{"compound": "9R-BaRuO3", "space_group": "R-3m", "method": "HSEsol", "remark": "the highest of several in any direction", "LO phonon at Γ [cm⁻¹]": 788}
{"compound": "rutile MnF₂", "space_group": "P4₂/mnm", "method": "HSE06", "remark": "the highest of several in any direction", "LO phonon at Γ [cm⁻¹]": 484}
{"compound": "brucite (Mg(OH)₂)", "method": "revPBE", "remark": "the highest of several in any direction", "LO phonon at Γ [cm⁻¹]": 3795}
{"compound": "inverse spinel NiFe₂O₄", "space_group": "Imma", "method": "r2SCAN+D3", "remark": "D3 may have made this false; the highest of several in any direction; with HSE06's ε∞", "LO phonon at Γ [cm⁻¹]": 711}
{"compound": "schafarzikite (FeSb₂O₄)", "method": "revPBE+D3", "remark": "D3 may have made this false; the highest of several in any direction", "LO phonon at Γ [cm⁻¹]": 672}
{"compound": "CdSiP2", "space_group": "I-42d", "method": "r2SCAN0", "remark": "the highest of several in any direction", "LO phonon at Γ [cm⁻¹]": 527}
{"compound": "wurtzite BeO", "space_group": "P63mc", "method": "B3LYP", "remark": "the highest of several in any direction", "LO phonon at Γ [cm⁻¹]": 1108, "experiment": "zone-centre LO phonon 1095 cm⁻¹ (wurtzite (bromellite), A1)"}
{"compound": "cryolite-type K₃YF₆", "space_group": "P2₁/c", "method": "B3LYP", "remark": "the highest of several in any direction", "LO phonon at Γ [cm⁻¹]": 459}
{"compound": "wolframite-type MgWO4", "space_group": "P2/c", "method": "HSE06+D3", "remark": "the highest of several in any direction", "LO phonon at Γ [cm⁻¹]": 959}
{"compound": "monoclinic Ga₂S₃", "space_group": "Cc", "method": "PBEsol", "remark": "the highest of several in any direction", "LO phonon at Γ [cm⁻¹]": 419, "experiment": "Ga2S3 (γ, F-43m): zone-centre LO phonon 10.8 THz (298 K, infrared reflectivity)"}
{"compound": "RbClO₃", "space_group": "R3m", "method": "revPBE+D3", "remark": "the highest of several in any direction", "LO phonon at Γ [cm⁻¹]": 968}
{"compound": "orthorhombic PdSe₂", "method": "r2SCAN+D4", "remark": "the highest of several in any direction", "LO phonon at Γ [cm⁻¹]": 251}
{"compound": "delafossite CuCrO₂", "method": "PBEsol", "remark": "the highest of several in any direction", "LO phonon at Γ [cm⁻¹]": 728}
{"compound": "BiTeI", "space_group": "P3m1", "method": "HSEsol", "remark": "the highest of several in any direction", "LO phonon at Γ [cm⁻¹]": 159}
{"compound": "double perovskite Ba₂MgWO₆", "space_group": "Fm3̄m", "method": "LDA", "remark": "the highest of several", "LO phonon at Γ [cm⁻¹]": 722}
{"compound": "orthorhombic perovskite NdGaO₃", "method": "revPBE+D3", "remark": "the highest of several in any direction", "LO phonon at Γ [cm⁻¹]": 622}
{"compound": "2H-WSe₂", "space_group": "P6₃/mmc", "method": "PBE+U", "remark": "the highest of several in any direction", "LO phonon at Γ [cm⁻¹]": 300}
{"compound": "orthorhombic GdFeO₃", "method": "BLYP", "remark": "the highest of several in any direction", "LO phonon at Γ [cm⁻¹]": 509}
{"compound": "K3GdF6", "space_group": "P21/c", "method": "revPBE+D3", "remark": "the highest of several in any direction", "LO phonon at Γ [cm⁻¹]": 415}
{"compound": "CdCl2", "space_group": "R-3m", "method": "r2SCANh", "remark": "the highest of several in any direction", "LO phonon at Γ [cm⁻¹]": 236}
{"compound": "rhombohedral Sb₂Te₃", "space_group": "R3̄m", "method": "HSE06", "remark": "the highest of several in any direction", "LO phonon at Γ [cm⁻¹]": 173}
{"compound": "hübnerite (MnWO₄)", "method": "revPBE+D3", "remark": "D3 may have made this false; the highest of several in any direction", "LO phonon at Γ [cm⁻¹]": 800}
{"compound": "ZnCr2O4", "space_group": "Fd-3m", "method": "PBE0", "remark": "the highest of several", "LO phonon at Γ [cm⁻¹]": 723}
{"compound": "ZnMn2O4", "space_group": "I41/amd", "method": "revPBE+D3", "remark": "the highest of several in any direction", "LO phonon at Γ [cm⁻¹]": 669}